DFT results

Calculations on V₃WCo₂Ge₃ (space group Amm2) with r²SCAN yield an average volume per atom of 13 A^3/atom.
Calculations on Ag₃NbSe₂Te₂ (space group Fmm2) (on the lattice of K3NbSe2Te2) with HSE06 (remark: doubtful) yield an effective mass of electrons of 1.50 m_0.
With LDA, we obtain for Ni₂AuSn₄ (space group R-3m) (+3.6% biaxial strain in the (11-20) plane, other dimensions held) a computed E_gap of 0.0 eV.
With HSE06+D3, we obtain for C₂F₃N (space group Cmc2₁) (at 3 GPa) an average volume per atom of 12 A^3/atom.
Calculations on strontium nickelate (space group P6₃mc) with GGA-PBEsol yield a static ε_r of 19.
Calculations on Li₂CdSTe (space group P3m1) (+3% biaxial strain in the (0001) plane) with r²SCAN yield an average volume per atom of 23 A^3/atom.
Calculations on half-Heusler TiNiGe (space group F-43m) with HSEsol yield a computed E_gap of 0.9 eV.
With HSE06, we obtain for Cd₅ZnS₃Te₃ (space group Cm) an average volume per atom of 29 A^3/atom.